* Cs2PtBr3Cl in Amm2, orthorhombic: r2SCAN+rVV10 Bader volume averaged over Cs sites 37.9 Å3, Bader volume averaged over Pt sites 28.6 Å3, Bader volume averaged over Br sites 37.7 Å3, Bader volume averaged over Cl sites 31.2 Å3
* Nb4RhC2 in Cmcm, orthorhombic: r2SCAN Bader volume averaged over Nb sites 13.3 Å3, Bader volume averaged over Rh sites 20.9 Å3, Bader volume averaged over C sites 11.8 Å3
* NbNi6Al in P-6m2, hexagonal: r2SCAN Bader volume averaged over Nb sites 12.1 Å3, Bader volume averaged over Ni sites 12.4 Å3, Bader volume averaged over Al sites 5.3 Å3
* Fe3TiSb2(PO4)6 in P1, triclinic: r2SCAN+U Bader volume averaged over Fe sites 8.5 Å3, Bader volume averaged over Ti sites 6.7 Å3, Bader volume averaged over Sb sites 20.0 Å3, Bader volume averaged over P sites 2.9 Å3, Bader volume averaged over O sites 15.8 Å3
* ordered CaCu2Sn0.5Ge1.5 in P-4m2, tetragonal: r2SCAN Bader volume averaged over Ca sites 13.9 Å3, Bader volume averaged over Cu sites 16.4 Å3, Bader volume averaged over Sn sites 23.1 Å3, Bader volume averaged over Ge sites 21.7 Å3
* Ir3Zn7 in C2/m, monoclinic: r2SCAN Bader volume averaged over Ir sites 19.1 Å3, Bader volume averaged over Zn sites 11.3 Å3
* Y4RhCu3 in Pmm2: r2SCAN Bader volume averaged over Y sites 17.2 Å3, Bader volume averaged over Rh sites 28.7 Å3, Bader volume averaged over Cu sites 24.7 Å3
* BaMnIrP2 in I-4m2, tetragonal: r2SCAN Bader volume averaged over Ba sites 25.7 Å3, Bader volume averaged over Mn sites 11.2 Å3, Bader volume averaged over Ir sites 20.6 Å3, Bader volume averaged over P sites 21.1 Å3
* Li6BeO4 in P63mc: r2SCAN Bader volume averaged over Li sites 2.9 Å3, Bader volume averaged over Be sites 1.3 Å3, Bader volume averaged over O sites 16.2 Å3
* Yb5Sn3 in I4/mcm, tetragonal: r2SCAN Bader volume averaged over Yb sites 21.3 Å3, Bader volume averaged over Sn sites 43.0 Å3
* Ba6Nd2Ti4O17 in P63/mmc: r2SCAN Bader volume averaged over Ba sites 24.3 Å3, Bader volume averaged over Nd sites 16.0 Å3, Bader volume averaged over Ti sites 7.5 Å3, Bader volume averaged over O sites 15.5 Å3
* ScHf4In5 in P4/mmm, tetragonal: r2SCAN Bader volume averaged over Sc sites 13.8 Å3, Bader volume averaged over Hf sites 18.6 Å3, Bader volume averaged over In sites 25.3 Å3